With r2SCAN on r2SCAN+rVV10 geometries, we obtain for a Bi atom (bonded to 3 O) of gaseous tris(tert-butoxo)bismuth (Bi(OtBu)3) (isolated molecule) an initial-state Bader charge of Bi (no core hole) of 1.74 e and a Bader charge of Bi with the core hole (hole charge included) of 2.08 e.
With HSE06 on r2SCAN geometries, we obtain for an In atom (bonded to 6 O at 2.10 to 2.40 Å) in amorphous In2O3 (defect-free, quenched sample 3) (remark: such values missed their lab check, which had only other elements; a learned potential made the glass) a ¹¹⁵In nuclear quadrupole coupling constant (C_Q) of -227 MHz.
Calculations on B-doped wurtzite AlN with B on 20.8% of cation sites (stress-free, one quasi-random Al38B10N48 cell) with DFT-HSE06 (remark: the same calculation in r2SCAN+rVV10 missed its lab check) yield an electromechanical coupling coefficient k_t² of 3.4 %.
With harmonic transition-state theory on rev-vdW-DF2, we obtain for the reaction TiCl2* + H* → TiCl* + HCl* on Si/Ti-terminated C54-TiSi2(131) (axes a < b < c) (remark: this method missed its lab check on barriers; freeing the products takes more than this barrier; the saddle is mainly another motion than the bond's breaking; a reactant or product has no intact minimum) a base-10 logarithm of the per-site forward rate constant in s⁻¹ at 200 °C and unit coverages of -17.2, a base-10 logarithm of the per-site forward rate constant in s⁻¹ at 300 °C and unit coverages of -11.8 and a base-10 logarithm of the per-site forward rate constant in s⁻¹ at 400 °C and unit coverages of -7.9.
With PBE0-D3(BJ), we obtain for the gas-phase reaction WH6 + NH3 → WH5(NH2) + H2 (remark: not checked against measurements) a 298 K reaction enthalpy of -105.1 kJ/mol and an entropy of reaction, ΔS_rxn (T = 298 K, P = 1 bar) of -21 J/(mol K).
Calculations on the aqueous half-reaction [VF3(H2O)3] + e⁻ ⇌ [VF3(H2O)3]⁻ with ωB97M-V/C-PCM//B3LYP-D4 with no outer waters and a literature proton hydration energy (remark: the same calculation in ωB97M-V/SMD missed its lab check) yield a standard reduction potential on the SHE scale of -1.33 V.
With r2SCAN on HSE06 geometries, we obtain for As on Si's site next to As on Si's site in alpha-quartz SiO2 [P3221] (charge +1, spin 1/2, about C1 symmetry, nucleus: As with 4 O at 1.71 to 2.00 Å, part of the defect and with the most spin) (remark: this charge is never the stable one; the isotropic part lacks core polarization; in a test radical the isotropic part was over 25% off the all-electron value) an isotropic hyperfine coupling to arsenic-75 of 4234 MHz and a b(⁷⁵As) (anisotropic hf term, A∥ = a + 2b) of 86.0 MHz.
Calculations on CH2C* + O* → CHC* + OH* on Ru(10-15) with optB88-vdW//rev-vdW-DF2 (remark: the same calculation in rev-vdW-DF2 missed its lab check) yield an activation barrier with respect to the separately adsorbed reactants of 1.52 eV.
With r2SCAN+rVV10, we obtain for an unsupported (101) nanosheet comprising 12 cationic layers of orthorhombic Pca21-Hf0.5Zr0.5O2 (polar axis c, Hf and Zr in alternate planes, with 3 H2O taken up on each face and 1 × (H⁺ taken off on the positive face and H⁺ added on the negative face) per 37 Å² cell) (remark: not checked against measurements) a d_avg(OH–cation) for 2-fold coordination at the positive polar surface of 2.28 Å, an average Bader charge of OH coordinated to 2 cations on the positively polarized surface of -0.71 e, a d_avg(OH–cation) for 3-fold coordination at the positive polar surface of 2.29 Å, an average Bader charge of OH coordinated to 3 cations on the positively polarized surface of -0.69 e, a mean M–(μ_1-H2O) distance on the P+ side of 2.25 Å and a ⟨q_Bader⟩ for H2O coordinated by 1 cation on the positive polar face of 0.00 e.
With transition-state theory on optB88-vdW//r2SCAN+rVV10, we obtain for RuO4 adsorbed on a full inhibitor layer of hexafluoroacetylacetone (enol) (bound by Hhfac + NH2* → C5HO2F6* + NH3; 1.7 per nm²), less one molecule per cell, on amorphous Si3N4 with 4.3×10¹⁴ cm⁻² NH2 and 4.3×10¹⁴ cm⁻² NH (1.16 nm² cell, gas at 10 Pa) (remark: not checked against measurements; one patch of a glass that a learned potential made; the slab has a lower form; with estimated vibrations) a log10 θ_eq of the intact molecule at 250 °C, neglecting reactions of -4.0.
With LDA on r2SCAN+rVV10 geometries, we obtain for La substituting for Hf paired with an O vacancy at the 180° domain wall on (010) in polar orthorhombic (Pca2₁) HfO2 (with the tetragonal pattern reversed and the polar layers in register, which is locally Pbca, charge +1, defect at (0, 0, 0) and (0.25, -0.25, -0.25) of the non-polar parent's cell, 3-fold O site, one defect per 53 Å² of wall) (remark: not checked against measurements; the defect's form is only metastable; uncorrected for its images' field, which can attract the wall; the defect changes its form as the wall passes) a magnitude of the defect energy difference between the two domains of 0.300 eV.
With harmonic transition-state theory on optB88-vdW//rev-vdW-DF2, we obtain for the reaction Al(C2H5)2(EtCp)* → Al(C2H5)(EtCp)* + C2H5* on Al/Co-terminated CoAl(110) (remark: the same calculation in rev-vdW-DF2 missed its lab check on barriers) a log10 of the forward rate constant in s⁻¹ at 200 °C of 12.2, a log10 of the forward rate constant in s⁻¹ at 300 °C of 12.3, a log10 of the forward rate constant in s⁻¹ at 400 °C of 12.3 and a reactive sticking coefficient at 300 °C (log10) of 0.0.
Calculations on the aqueous half-reaction [WO(OH)(H2O)4]²⁺ + e⁻ ⇌ [W(OH)3(H2O)3]⁺ with ωB97M-V/C-PCM//B3LYP-D4 with no outer waters and a literature proton hydration energy (remark: the same calculation in ωB97M-V/SMD missed its lab check) yield a standard reduction potential on the SHE scale of 0.33 V.
With r2SCAN+rVV10, we obtain for the reaction Hf(NMe2)3* + Cl* + HNMe2(g) → Hf(NMe2)4* + HCl(g) at a top Hf atom (originally bonded to 4 O and 3 Cl) on Cl-terminated m-HfO2(-111) (9.2 Cl nm⁻²) (1.31 nm² cell) (remark: not checked against measurements; a state may be metastable; includes the strain of a crowded layer; may include a rearrangement of the surface) a reaction energy of the ligand's uptake of 1.75 eV.
With RPBE on rescaled rev-vdW-DF2 geometries, we obtain for Br substituting for one Co atom at a depth of 3.8 Å in Co/Si-terminated CoSi2(110) (remark: the same calculation in rev-vdW-DF2 missed its lab check on pure metals) a formation energy of substitutional Br on the Co site, with μ_Br from gas-phase HBr − ½ H2 and μ_Co from ferromagnetic bulk Co of 4.57 eV.
Calculations on the reaction C2H6* → C2H5* + H* on Al/Rh-terminated RhAl(110) with harmonic transition-state theory on optB88-vdW//rev-vdW-DF2 (remark: the same calculation in rev-vdW-DF2 missed its lab check on barriers) yield a log10 of the forward rate constant in s⁻¹ at 200 °C of 3.5, a log10 of the forward rate constant in s⁻¹ at 300 °C of 5.0, a log10 of the forward rate constant in s⁻¹ at 400 °C of 6.0, a 300 °C reverse rate constant per site at unit coverages, log10(k/s⁻¹) of 8.4 and a reactive sticking coefficient at 300 °C (log10) of -6.8.